First-principles data

When gaseous SeH(OEt) (name: ethoxohydridoselenium) is calculated with G0W0@ωB97X-D3(BJ)//ωB97X-D3(BJ) (remark: not checked against measurements), the binding energy of occupied level 9 (counted from the highest, with levels of like energy grouped) is 20.4 eV, the binding energy of occupied level 10 (counted from the highest, with levels of like energy grouped) is 22.2 eV, the binding energy of occupied level 11 (counted from the highest, with levels of like energy grouped) is 24.5 eV and the binding energy of occupied level 12 (counted from the highest, with levels of like energy grouped) is 31.3 eV. When hydrogen replacing one silicon atom in the outermost layer of the (0001) surface of Ti5Si3 terminated by silicon and titanium (H sitting off-center within the vacancy, E_f of the vacancy included) is calculated with RPBE on rescaled rev-vdW-DF2 geometries (remark: the same calculation in rev-vdW-DF2 missed its lab check on pure metals; not fully relaxed; metastable, as the impurity lies lower away from the site), the substitution energy (H taken from gaseous ½ H2, Si returned to solid Si) is 1.50 eV and the segregation energy (from the like site 5.1 Å deep, negative if this site is favored) is -1.50 eV. When a surface Ti atom (bonded to 5 O, and to Cl of the adsorbate; 1.3 Å below the adsorbate-free surface's top heavy atom; one of 2 alike) beside the adsorbed product of the step Si2Cl6 → SiCl3* + SiCl3* (SiCl3 = trichlorosilyl) on clean rutile TiO2(110) (0.87 nm⁻² coverage) is calculated with r²SCAN ΔSCF on r²SCAN+rVV10 geometries (remark: its lab check passed, but had no case like this; its calibration, in a metal, may not carry over; the product may have lower forms; less sure, as electrons probably drifted into a level that the hole pulls down; less sure for a transition metal in a compound), the core-level Ti 2p3/2 binding energy (from the vacuum level of the adsorbate-free surface, calibrated to one measured line) is 463.60 eV. When the etch reaction CaF2(s) + HCOOH(g) → CaF(HCOO)(g) + HF(g) of bulk CaF2 (Fm-3m) is calculated with RPBE//r²SCAN+rVV10 (remark: only r2SCAN+rVV10 has a lab check's verdict), the overall reaction energy per atom removed is 2.90 eV. We ran B3LYP-D4/C-PCM on the third intermediate in the aqueous oxidation of the Ge-Si bond of Ge(SiH3)(OH)2-SiH3 (a cluster model of SiGe) by H2O2 (6 further explicit waters, etchant at 1 mol/L, multistep oxidation; at this point: with the bond broken and nothing in its place) and found that its Ge-Si distance (bond to the leaving group) is 4.095 Å. When an ordered monolayer of the carboxylic acid C11H5F17O2 (R-COOH → RCOO* + ½ H2, R = 1H,1H,2H,2H-perfluorodecyl) on pristine Ti(0001) (2.25 molecules per square nanometre, with 1 in the computational cell) is calculated with BEEF-vdW on rev-vdW-DF2 geometries (remark: not checked against measurements; r2SCAN+rVV10's magnetism here may be an artefact), the work function of the uncoated surface is 4.53 eV. When a shorted Hf0.5Zr0.5O2-based FeCAP (Pca21 phase, (111) orientation) with Pt(111) electrodes (6 cation planes thick, ordered alloy, fcc Pt strained to fit the film, abrupt single-domain model, polarization counted from cubic fluorite, with La in place of all the outermost cations and 1/2 O removed for each outermost cation at its top interface, polarized toward the top interface, planes counted from the interface that the polarization points away from) is calculated with r²SCAN+rVV10 (remark: not checked against measurements; an electrode reconstructed), the out-of-plane polar cation-anion offset in cation plane 1 is 0.14 Å, the out-of-plane polar cation-anion offset in cation plane 2 is 0.19 Å, the out-of-plane polar cation-anion offset in cation plane 3 is 0.19 Å, the out-of-plane polar cation-anion offset in cation plane 4 is 0.18 Å and the out-of-plane polar cation-anion offset in cation plane 5 is 0.20 Å. We ran r²SCAN on Ge migration by the vacancy mechanism in ZrSi2 (Cmcm) (on Si's site, paired with a vacancy of Si, axes c < a < b) (remark: not checked against measurements) and found that its solute-vacancy binding energy (positive if they attract) is 0.10 eV. We ran ωB97M-V//ωB97X-D3(BJ) on the gas-phase dissociation LaH(NEtMe)2⁺ → La(NEtMe)2⁺ (rearranged) + H (remark: not checked against measurements) and found that its dissociation energy at 0 K is 0.65 eV. When a Ga atom (bonded to 5 O at 1.86 to 2.04 Å) in amorphous-phase Ga2O3 (melt-quench model no. 5, without defects) is calculated with LAK on r²SCAN geometries (remark: such values missed their lab check; a learned potential made the glass), the quadrupole coupling C_Q of ⁷¹Ga is -13.2 MHz. We ran LAK on r²SCAN geometries on an O atom (bonded to 3 In at 2.08 to 2.13 Å) in amorphous In-Zn-O with In:Zn = 2:1 (melt-quench model no. 8, without defects) (remark: such values missed their lab check; a learned potential made the glass) and found that its quadrupole coupling C_Q of ¹⁷O is 3.09 MHz. When a surface F atom (bonded to Hf; 0.5 Å below the adsorbate-free surface's top heavy atom) beside intact adsorbed H2O2 on fluorinated (-111) surface of monoclinic HfO2 with 18.3 F atoms per nm² (0.76 nm⁻² coverage) is calculated with r²SCAN+rVV10 (remark: the surface is metastable, as it has a lower form; a bond of the surface opens), the bond length F-Hf is 1.91 Å. We ran r²SCAN on Mo interstitial migration in zincblende SiC (path: the lowest for long-range travel, charge +1) (remark: not checked against measurements) and found that its lowest principal value of the saddle's elastic dipole less the ground state's orientation average (positive if it expands the crystal) is -2.6 eV, its middle principal value of the saddle's elastic dipole less the ground state's orientation average (positive if it expands the crystal) is -1.7 eV and its highest principal value of the saddle's elastic dipole less the ground state's orientation average (positive if it expands the crystal) is 5.2 eV. When an O atom (bonded to 3 Ga; 3.00 Å from the defect) at interstitial H (charge -1; as H on metal; nearest metals Ga at 1.5 Å, Ga at 1.9 Å, Ga at 2.8 Å, In at 3.0 Å and Ga at 3.1 Å) in amorphous In-Ga-O with In:Ga = 1:2 is calculated with r²SCAN (remark: not checked against measurements; a learned potential made the glass; usually not the lowest form at this charge; without the cell's charged background, about 0.2 eV higher per unit of positive charge; with the core hole its sign may differ), the initial-state O 1s binding-energy shift (relative to its element's mean in the defect-free film) is -0.03 eV and the initial-state O 1s binding-energy shift (relative to the same atom without the defect) is 0.16 eV. We ran PBEsol on the band of the antisymmetric Hf-N stretch of N bonded to two C and Hf (mixed with the rock of CH3 bonded to N; symmetric N-C stretch of CH3 bonded to N; one mode per cell) at the reacting site after the step Mg-O-H* + Hf(NMe2)4 → Mg-O-Hf(NMe2)3* + HNMe2 (earlier: MgCp2 binds at O-H and loses Cp as CpH, then H2O replaces the grafted group's Cp with OH, releasing CpH) on SiO2(101) (α-cristobalite, 4.9 single silanols/nm²) (lateral cell size 1.6 nm²) (remark: the product may have lower forms) and found that its mean length of the stretching bonds is 2.026 Å. We ran HSE06 on tungsten on the gallium site with added hydrogen near the interface of a-HfO2 on a-InGaZnO4 (in the amorphous InGaZnO4, 1.4 Å away from interface 1) (remark: one site in one model) and found that its net spin moment (charge state +3) is 1 μB and its largest Hirshfeld spin of one atom, on In (charge state +3) is 0.23 μB. We ran r²SCAN+rVV10 on the reaction Si-C + H2S → Si-SH + H-C of one molecule with one Si-C bond in OSG (SiCOH) with a Si-CH2-Si to Si-O-Si ratio of 1:3 (Si32C16O48H32 cell) (scission of a representative 1.86 Å bond, with 2 O and 2 C around the attacked silicon and 2 H and 2 Si around the leaving carbon, whose other bonds lie 107°, 110° and 115° from it) (remark: this method missed its lab check on reaction energies; the glass is a bond-switching model) and found that its free energy of reaction (each gas at 1 bar, 25 °C) is 1.18 eV, its free energy of reaction (each gas at 1 bar, 400 °C) is 1.80 eV and its free energy of reaction (each gas at 1 bar, 900 °C) is 2.60 eV. We ran HSE06 ΔSCF on an O atom (bonded to 1 Si at 1.73 Å, 1 Zr at 2.14 Å and 1 Hf at 2.14 Å; 5.4 Å from the defect's centre; 0.3 Å into the amorphous SiO2 from the interface) at interstitial H (charge -1; 0.4 Å into the amorphous SiO2 from the interface) in a stack of (100)-oriented orthorhombic Hf0.5Zr0.5O2 on amorphous SiO2 (remark: atoms' shifts narrowly missed their lab check; one small model of the interface; the alloy is an ordered stand-in) and found that its core-level O 1s binding-energy shift (relative to the same atom without the defect) is -0.21 eV. We ran r²SCAN+rVV10 on rev-vdW-DF2 geometries on an ordered monolayer of the aminosilane C16H37NSi (O-H* + R-SiMe2(NMe2) → O-SiMe2R* + HNMe2, R = dodecyl) on hydroxylated wurtzite ZnO(0001), with 5.6 bridging OH per nm² (2.77 molecules per square nanometre, with 1 in the computational cell) (remark: not checked against measurements; the polar slab has an unscreened field) and found that its reaction energy per molecule (from the uncoated surface and the gas, negative if favourable) is -1.76 eV. When the NO adsorption complex on clean Al(111) (intact molecule, surface coverage 0.91 nm^-2) is calculated with r²SCAN+rVV10 (remark: at best metastable, as a reacted form is lower in r2SCAN+rVV10; some Bader basins are ill defined), the net Bader charge on the adsorbate is -2.42 e. When an O vacancy near the interface of amorphous ZrO2 on amorphous Al2O3 (5.2 Å into the amorphous Al2O3 from interface 1, at a site bonded to 3 Al) is calculated with HISS (remark: one site in one model; shallow levels aren't counted; a nearby site is lower; a lower state of another sort isn't counted; a lower structure may be missing), the stable charge with the Fermi level at the VBM of amorphous ZrO2 is 2 e and the stable charge with the Fermi level at the CBM of amorphous ZrO2 is 0.00 e. When an H atom (neighbours Zn at 1.75 Å (which has 3 O), In at 1.98 Å (4 O), In at 2.02 Å (4 O); nearest O at 2.55 and 2.61 Å) at an O vacancy holding one H (charge 0; as H on metal; the missing O was bonded to 3 In; nearest metals In at 1.8 Å, In at 2.0 Å, In at 2.2 Å, Zn at 3.1 Å and Zn at 3.3 Å) in InGaZnO4 in a low-density amorphous state at 4.75 g/cm³ is calculated with LAK on r²SCAN geometries (remark: a learned potential made the glass; it may ionize in a larger cell; this form is never the stable one in HSE06), the net s spin on the atom (in its PAW sphere) is 0.037 electrons. When one impact of a neutral 25 eV Ar atom on Si(100)-(2×1), with one H on each dimer atom, after adding 5.1 HF per nm² (normal incidence, aimed 0.1 Å from the highest Si atom, on a line passing 1.17 Å from H 1.0 Å above the top and 1.29 Å from H 0.5 Å above the top, slab at 0 K, at the moment of greatest force on the projectile) is calculated with r²SCAN (remark: not checked against measurements; one trajectory, not a mean), the potential energy (relative to the slab at rest and the projectile far away) is 11.88 eV. When the C-Ti pair (CSi–TiSi) in β-Si3N4 (charge -1, spin 1/2, about Cs symmetry, nucleus: N with 2 Si at 1.67 to 1.68 Å and 1 Ti at 1.93 Å, 1.93 Å from the atom with the most spin, mean of 2 alike) is calculated with DD-PBE0 on HSE06 geometries, the isotropic ¹⁴N hyperfine coupling a is -3.73 MHz, the axial ¹⁴N hyperfine coupling b (A∥ = a + 2b) is -0.53 MHz, the quadrupole coupling eQVzz/h of ¹⁴N is 1.38 MHz and the net spin on the atom (in its Voronoi cell) is 0.006 electrons. When the gas-phase protolysis MoH2(EtCp)2 + HCl → MoH(EtCp)2Cl + H2 is calculated with ωB97X-D3(BJ), the reaction entropy at 298 K and 1 bar is -29.5 J/(mol K) and the zero-point contribution to the reaction enthalpy is -5.8 kJ/mol. We ran LDA on polar orthorhombic HfO2 (space group 29) with cation-site La at 12.5% and compensating O vacancies on 3.12% of the O sublattice (in-plane lattice fixed to the polar phase's (001) plane at -2% biaxial strain, most stable orientation of this phase, one Hf28La4O62 special quasirandom structure) (remark: not checked against measurements) and found that its shortest edge of the pseudocubic cell is 4.948 Å, its middle edge of the pseudocubic cell is 5.107 Å and its longest edge of the pseudocubic cell is 5.258 Å. When Al-N bond breaking by H3PO4(aq) in AlN modeled as an Al(OH)F(H2O)-NHAl(OH)2(H2O) cluster (pathway with the entering group first bound to the metal, at 1 M etchant with 3 more explicit waters) is calculated with ωB97M-V/SMD//B3LYP-D4 (remark: this method missed its lab check; includes the metal's uptake of water; the metal may hold too few waters; forms with a further bridge, which can be much lower, were left out), the Gibbs energy of the reactant complex relative to the separated reactants (25 °C) is -25.6 kJ/mol, the Gibbs energy of the first transition state relative to the separated reactants (Al-O forms, 25 °C) is -16.0 kJ/mol, the Gibbs energy of the intermediate relative to the separated reactants (with the bond whole and a new group other than water on the metal, 25 °C) is -73.5 kJ/mol and the Gibbs energy of the product complex relative to the separated reactants (25 °C) is -114.3 kJ/mol. When an added N atom (bonded to 1 O at 1.52 Å, 1 Zn at 2.01 Å and 2 Hf at 2.12 to 2.14 Å; 0.2 Å into the amorphous HfO2 from the interface) at an O vacancy with added NH (charge +2; 0.4 Å into the amorphous In3GaZn2O8 from the interface) in a stack of a-HfO2-coated a-In3GaZn2O8 is calculated with HSE06 (remark: one small model of the interface; includes a wider rearrangement of the stack; the passivant doesn't stay bonded at the defect; a lower structure may be missing), the intrinsic-atomic-orbital (IAO) charge of N (ground state) is -0.71 e. We ran r²SCAN on Ge on La's site next to interstitial O in hexagonal La2O3 (P-3m1) (charge -1, C1 but nearly Cs symmetry, local vibrational mode: the highest of 5, mainly a stretch of Ge-O) (remark: its lab check passed, but had no case like this; the structure may be metastable in r2SCAN; the structure changed as it relaxed) and found that its harmonic wavenumber is 778 cm-1 and its harmonic wavenumber (¹⁸O in place of ¹⁶O at the defect's O) is 742 cm-1. When a 4-layer stack of WSi2N4 in AbBcBbA BcCaCcB CaAbAaC BcCaCcB stacking (site order: bottom to top, uppercase = anion) is calculated with optB86b-vdW (remark: not checked against measurements; this method probably binds layers somewhat too strongly), the interlayer binding energy (per interface) is 27.57 meV/Å². We ran r²SCAN+rVV10 on rev-vdW-DF2 geometries on an ordered monolayer of the thiol C4H10S (R-SH → RS* + ½ H2, R = butyl) on uncoated W2N(001) in the tetragonal β-Mo2N structure type (remark: this kind of calculation missed its lab check) and found that its packing density with the lowest energy per molecule (out of 3.64 and 5.46) is 3.64 molecules/nm². We ran DD-PBE0 on HSE06 geometries on a substitutional Co impurity at the Al site (CoAl) in Al1 N1 (charge -2, spin 1, about C1 symmetry, nucleus: N with 3 Al at 1.81 Å and 1 Co at 2.14 Å, 2.14 Å from the atom with the most spin) and found that its isotropic ¹⁴N hyperfine coupling a is 2.36 MHz, its axial ¹⁴N hyperfine coupling b (A∥ = a + 2b) is 0.60 MHz, its quadrupole coupling eQVzz/h of ¹⁴N is 0.40 MHz and its net spin on the atom (in its Voronoi cell) is 0.002 electrons.